{"compound": "TiReS2Se2", "space_group": "P-6m2", "system": "on the lattice of WReS2Se2", "method": "PBE+D3(BJ)", "nearest-neighbor distance averaged over all atoms [Å]": 2.455, "Ti-site bond length averaged over the 6 nearest neighbours [Å]": 2.519}
{"compound": "ZnAl2PbO6", "space_group": "P-6m2", "system": "on the lattice of ZnSc2PbO6", "method": "PBE", "nearest-neighbor distance averaged over all atoms [Å]": 2.084, "Al-site bond length averaged over the 7 nearest neighbours [Å]": 2.277}
{"compound": "titanium ruthenium silicide (TiRuSi)", "space_group": "No. 62", "system": "shear strain of +3% between the [001] and [010] directions", "method": "PBE", "nearest-neighbor distance averaged over all atoms [Å]": 2.483, "smallest first-neighbour distance of titanium [Å]": 2.691, "longest Ti–neighbour distance in the first coordination sphere [Å]": 3.498}
{"compound": "lead strontium tantalum oxide (PbSrTa2O6)", "space_group": "No. 123", "system": "fixed BaSrTa2O6 cell", "method": "r2SCAN", "nearest-neighbor distance averaged over all atoms [Å]": 2.189, "Pb-site bond length averaged over the 12 nearest neighbours [Å]": 2.909}
{"compound": "indium aluminum antimonide (InAl3Sb4)", "space_group": "No. 25", "system": "ε_biax = -2.25% in the (100) plane, all other strains zero", "method": "PBE", "nearest-neighbor distance averaged over all atoms [Å]": 2.670, "smallest first-neighbour distance of indium [Å]": 2.799, "longest In–neighbour distance in the first coordination sphere [Å]": 2.803}
{"compound": "cubic perovskite BaTiO3", "system": "shear strain of +5.4% between the [110] and [001] directions", "method": "LDA", "nearest-neighbor distance averaged over all atoms [Å]": 2.126, "smallest first-neighbour distance of oxygen [Å]": 1.973, "longest O–neighbour distance in the first coordination sphere [Å]": 1.974}
{"compound": "HfGe2SiO8", "space_group": "No. 47", "system": "fixed HfSn2SiO8 cell", "method": "r2SCAN", "nearest-neighbor distance averaged over all atoms [Å]": 1.962, "Ge-site bond length averaged over the 6 nearest neighbours [Å]": 2.003}
{"compound": "ZrTi2N2O", "space_group": "No. 107", "system": "ε_biax = +1.5% in the (100) plane, all other strains zero", "method": "PBEsol", "nearest-neighbor distance averaged over all atoms [Å]": 2.116, "smallest first-neighbour distance of oxygen [Å]": 2.163, "longest O–neighbour distance in the first coordination sphere [Å]": 2.315}
{"compound": "GeSe", "system": "sheet, +6% uniaxial strain along a shortest lattice vector, other dimensions held", "method": "PBEsol", "nearest-neighbor distance averaged over all atoms [Å]": 2.483, "z_max − z_min of the atomic positions [Å]": 2.590, "smallest first-neighbour distance of selenium [Å]": 2.483, "longest Se–neighbour distance in the first coordination sphere [Å]": 2.722}
{"compound": "In4Sb3Bi", "space_group": "Pmm2", "system": "+1.5% shear strain between [010] and [001]", "method": "PBEsol", "nearest-neighbor distance averaged over all atoms [Å]": 2.833, "smallest first-neighbour distance of antimony [Å]": 2.818, "longest Sb–neighbour distance in the first coordination sphere [Å]": 2.840}
{"compound": "Ta2Si3C5", "space_group": "No. 156", "system": "+1.5% strain along the [0001] axis, no transverse cell relaxation", "method": "PBE", "nearest-neighbor distance averaged over all atoms [Å]": 1.972, "smallest first-neighbour distance of tantalum [Å]": 2.046, "longest Ta–neighbour distance in the first coordination sphere [Å]": 2.193}
{"compound": "double perovskite Ba2CaWO6", "space_group": "No. 225", "system": "fixed Sr2CaWO6 cell", "method": "PBEsol", "nearest-neighbor distance averaged over all atoms [Å]": 2.144, "Ba-site bond length averaged over the 12 nearest neighbours [Å]": 2.920}